With DFT-HSE06, we obtain for Ga on Sn's site next to In on Sn's site in rutile SnO2 in P42/mnm (charge -1, spin 1/2, about Cs symmetry, nucleus: Sn with 6 O at 2.04 to 2.07 Å, 4.78 Å from the atom with the most spin) (remark: the isotropic part lacks core polarization) an isotropic ¹¹⁹Sn hyperfine coupling a of 13.7 MHz and an axial ¹¹⁹Sn hyperfine coupling b (A∥ = a + 2b) of 0.41 MHz.

With DFT-HSE06, we obtain for a defect pair of substitutional sulfur on the oxygen site and substitutional tin on the silicon site in alpha-quartz SiO<sub>2</sub> (charge +3, spin 1/2, about C1 symmetry, nucleus: Sn with 3 O at 1.91 to 2.24 Å and 1 Si at 2.62 Å, part of the defect, 3.54 Å from the atom with the most spin) (remark: the isotropic part lacks core polarization) an isotropic ¹¹⁹Sn hyperfine coupling a of -2.77 MHz and an axial ¹¹⁹Sn hyperfine coupling b (A∥ = a + 2b) of -1.81 MHz.

With DFT-HSE06, we obtain for Sn on Si's site next to Te on Si's site in diamond cubic Si in Fd-3m (charge +1, spin 1/2, about C3v symmetry, nucleus: Sn with 3 Si at 2.51 to 2.52 Å and 1 Te at 2.83 Å, part of the defect, 4.35 Å from the atom with the most spin) (remark: probably depends on the cell's size; the isotropic part lacks core polarization) an isotropic ¹¹⁹Sn hyperfine coupling a of -15.8 MHz and an axial ¹¹⁹Sn hyperfine coupling b (A∥ = a + 2b) of -31.8 MHz.